Calculated properties

With PBE+D3(BJ), we obtain for MoCl [R-3m] a density ρ of 6.413 g/cm^3, a mean nearest-neighbor separation of 2.459 Å, a unit cell dimension a of 2.975 Å, a c lattice constant of 26.63 Å and a mean bond length between the Mo site and its 3 nearest neighbours of 2.459 Å.
Calculations on PdPtNi$_2$ [#99] with PBE yield a density ρ of 13.09 g/cm^3, a mean nearest-neighbor separation of 2.541 Å, a unit cell dimension a of 2.714 Å, a c lattice constant of 7.217 Å and a mean bond length between the Pd site and its 12 nearest neighbours of 2.730 Å.
With PBE, we obtain for MgZn$_3$GeO$_6$ [#160] a density ρ of 5.043 g/cm^3, a mean nearest-neighbor separation of 1.983 Å, a unit cell dimension a of 3.270 Å, a c lattice constant of 41.49 Å and a mean bond length between the Ge site and its 7 nearest neighbours of 2.080 Å.
With PBEsol, we obtain for CoNb$_2$O$_6$ [#136] a density ρ of 5.624 g/cm^3, a mean nearest-neighbor separation of 1.987 Å, a unit cell dimension a of 4.745 Å, a c lattice constant of 8.935 Å and a mean bond length between the Nb site and its 6 nearest neighbours of 1.984 Å. Measurements on CoNb2O6 (Pbcn) find a density of 5.56 g/cm³.
Calculations on BaPdO2 [P4/mmm] with PBEsol yield a density ρ of 7.314 g/cm^3, a mean nearest-neighbor separation of 2.226 Å, a unit cell dimension a of 4.088 Å and a mean bond length between the Ba site and its 4 nearest neighbours of 2.772 Å.
With PBEsol, we obtain for Sr$_2$AlVO$_6$ [#123] a density ρ of 5.298 g/cm^3, a mean nearest-neighbor separation of 2.018 Å, a unit cell dimension a of 3.792 Å, a c lattice constant of 7.610 Å and a mean bond length between the Al site and its 6 nearest neighbours of 1.922 Å.
Calculations on SrTiO$_3$ [#99] with PBE yield a density ρ of 4.945 g/cm^3, a mean nearest-neighbor separation of 2.081 Å, a unit cell dimension a of 3.935 Å, a c lattice constant of 3.980 Å and a shortest interatomic distance involving Ti of 1.870 Å. When SrTiO3 (Pm-3m) is measured, the density is 5.1 g/cm³.
With PBEsol, we obtain for Hf2MoTiO8 [P-4m2] a density ρ of 8.520 g/cm^3, a mean nearest-neighbor separation of 2.027 Å, a unit cell dimension a of 3.491 Å, a c lattice constant of 10.06 Å and a mean bond length between the Mo site and its 4 nearest neighbours of 2.034 Å.
With PBEsol, we obtain for NiPt [#166] a density ρ of 16.21 g/cm^3, a mean nearest-neighbor separation of 2.603 Å, a unit cell dimension a of 2.677 Å, a c lattice constant of 12.56 Å and a mean bond length between the Ni site and its 12 nearest neighbours of 2.640 Å.
Calculations on TiSiO$_4$ [#166] with PBE yield a density ρ of 1.853 g/cm^3, a mean nearest-neighbor separation of 1.674 Å, a unit cell dimension a of 5.628 Å, a c lattice constant of 27.44 Å and a mean bond length between the Ti site and its 4 nearest neighbours of 1.812 Å.
Calculations on CSi$_5$ [#12] with LDA yield a density ρ of 2.601 g/cm^3, a mean nearest-neighbor separation of 2.063 Å, a unit cell dimension a of 18.67 Å, a lattice parameter b of 3.533 Å, a c lattice constant of 5.904 Å and an interaxial angle β in the conventional cell of 91.09 °.
Calculations on Ge$_2$ZrTiO$_6$ [#38] with PBE yield a density ρ of 4.569 g/cm^3, a mean nearest-neighbor separation of 1.942 Å, a unit cell dimension a of 3.883 Å, a lattice parameter b of 7.861 Å, a c lattice constant of 9.058 Å and a mean bond length between the Ge site and its 8 nearest neighbours of 2.606 Å.